Q: What does PET-OMat-S (machine-learned potential) give for kesterite-type Cu₂ZnGeSe₄?
A: The formation energy from the elements is -0.4 eV/atom.

Task: estimate the PET-MAD-S 1.6 (machine-learned potential) result for MgHgSnPbP4 [I-4].
Answer: formation energy from the elements -0.1 eV/atom

Q: What does optB88-vdW give for tetragonal LiAlSe₂ [I4/mcm, no. 140]?
A: The formation energy from the elements is -1.1 eV/atom.

Q: What does DFT (r2SCAN) give for monoclinic Tl₂SnPbSe₃ [Cm, no. 8]?
A: The formation energy from the elements is -0.5 eV/atom.